AlH₂(N(CH₃)₃) adsorbate on the Al/Rh-terminated (110) surface of RhAl by r2SCAN+rVV10//rev-vdW-DF2 (remark: the same calculation in rev-vdW-DF2 missed its lab check) -> E_f (vs. Al(s), CH₄(g), NH₃(g), H₂(g)) -0.10 eV
oxygen interstitial in low-density a-InGaZnO₄ with a density of 5.53 g cm⁻³, peroxide-type site, coordination in charge state 0: O_a (Ga 1.87 Å, Zn 1.95 Å), O_b (Zn 1.96 Å, Zn 2.19 Å), Fermi level: CBM, reference: ½O₂ by HISS (remark: a learned potential made the glass; not checked against measurements, and a related check on crystals missed; one site in one model) -> E^f (q = -2) -1.72 eV
substitutional silicon on the carbon site in the vicinity of the polar-face 4H-SiC/SiO₂ interface, 6.4 Å into the 4H-SiC from interface 1, the Si face, (0001), of 4H-SiC against SiO2, at a site bonded to 4 Si, Fermi level at the VBM of 4H-SiC, against Si and graphite by r²SCAN (remark: one site in one model; not checked against measurements) -> defect formation energy E_f for q = +2 4.39 eV, defect formation energy E_f for q = +1 4.08 eV, defect formation energy E_f for q = 0 4.17 eV
O_i in a-Ga-Zn-O (Ga:Zn = 1:2), peroxide-type site, coordination in charge state 0: O_a (Ga 1.89 Å, Zn 1.98 Å), O_b (Zn 1.96 Å, Zn 1.98 Å), Fermi level: CBM, reference: ½O₂ by DD-PBE0 (remark: a learned potential made the glass; not checked against measurements, and a related check on crystals missed; one site in one model) -> E^f (q = 0) 0.72 eV, E^f (q = -2) -2.91 eV
CH₃C(CH)O adsorbate on Ru(101̄5) by RPBE//rev-vdW-DF2 (remark: the same calculation in rev-vdW-DF2 missed its lab check) -> reaction energy to form it from the gases CH₄, H₂O and H₂ 3.36 eV
AlFI₃ adspecies on the Al termination of Al₃Ti(110) by RPBE//rev-vdW-DF2 (remark: the same calculation in rev-vdW-DF2 missed its lab check) -> E_f (vs. Al(s), HF(g), HI(g), H₂(g)) -5.02 eV
CH₃CHCHC adsorbate on W(110) by RPBE//rev-vdW-DF2 (remark: the same calculation in rev-vdW-DF2 missed its lab check) -> formation energy referenced to gas-phase CH₄ and H₂ 3.68 eV
CCHCHCHCCC adsorbed on Al/Ni-terminated NiAl(110) by rev-vdW-DF2 (remark: this method missed its lab check) -> formation energy referenced to gas-phase CH₄ and H₂ 10.23 eV
C* on Si-terminated TaSi₂(101̄2) (* = surface-bound atom) by r2SCAN+rVV10//rev-vdW-DF2 (remark: the same calculation in rev-vdW-DF2 missed its lab check; the surface itself rearranges) -> formation energy referenced to gas-phase CH₄ and H₂ 2.09 eV
interstitial H near the interface of amorphous Al2O3 on amorphous SiO2, 0.3 Å into the amorphous SiO2 from interface 2, bonded to 1 O at charge +1, bonded to 1 Al at charge -1, Fermi level at the VBM of amorphous Al2O3, against H2 molecules by HSE (remark: one site in one model; not checked against measurements) -> defect formation energy E_f for q = +1 -3.30 eV, defect formation energy E_f for q = -1 4.54 eV
interstitial O in amorphous In-Ga oxide (In:Ga = 1:5), at a site where it rests at charge 0 as a peroxide ion, with O bonded to Ga at 1.88 Å, In at 2.13 Å, and O bonded to Ga at 1.86 Å, Fermi level at the conduction band minimum, against ½O2 by r²SCAN (remark: a learned potential made the glass; not checked against measurements, and a related check on crystals missed; one site in one model; includes a lasting rearrangement of the glass) -> E^f (q = -2) -1.47 eV
O vacancy in the vicinity of the a-InGaZn₄O₇/a-Al₂O₃ interface, z = 1.4 Å into a-InGaZn₄O₇ (z = 0 at interface 2), bonding neighbors: 2 In, 2 Zn, E_F = 0 at the a-InGaZn₄O₇ VBM, O₂ molecules as chemical potential reference by HISS (remark: one site in one model; not converged with the cell's size; a lower structure may be missing; not checked against measurements) -> defect formation energy E_f for q = +2 -1.59 eV
C* on Al-terminated RuAl(100) (* = surface-bound atom) by r2SCAN+rVV10//rev-vdW-DF2 (remark: the same calculation in rev-vdW-DF2 missed its lab check) -> formation energy referenced to gas-phase CH₄ and H₂ 2.88 eV
adsorbed Cu(CH₃C(O)CHC(CH₂)O) on Cu(111) by RPBE//rev-vdW-DF2 (remark: the same calculation in rev-vdW-DF2 missed its lab check) -> E_f (vs. Cu(s), CH₄(g), H₂O(g), H₂(g)) 8.21 eV
substitutional Cl at the O site in amorphous Ga₂O₃, O site, host d(O–Ga) = 1.86, 1.94, 2.05, 2.08 Å, E_F = E_CBM, μ = ½E(Cl₂) and ½E(O₂) by HSE06 (relaxed in HSE06) (remark: a learned potential made the glass; not checked against measurements; one site in one model; the ion has left its site, so it's more like an interstitial near a neutral vacancy; includes a lasting rearrangement of the glass) -> E^f (q = -1) 3.05 eV
SiHCl₂ on Ni/Si-terminated NiSi(111) with 2.6 preadsorbed Si atoms per nm², simulation cell of 1.16 nm² in the surface plane by rev-vdW-DF2 (remark: this method missed its lab check on clean surfaces) -> reaction energy to form it from the gases HCl, SiH₄ and H₂ -2.34 eV, coverage-induced change in adsorption energy from the clean surface (positive if weaker) 0.31 eV